Calculated properties

crystal, system, method, remark, CN_eff (cation layer 7 from the polarization's positive face), CN_eff (cation layer 8 from the polarization's positive face)
unsupported (011) nanosheet comprising 8 cationic layers of orthorhombic Pca21-Hf₀.₅Zr₀.₅O₂, "polar axis c, Hf and Zr in alternate planes, at +3% biaxial strain, with 1 × (OH⁻ added on the positive face and H⁺ added on the negative face) per 40 Å² cell", r2SCAN+rVV10, not checked against measurements, 6.5, 5.1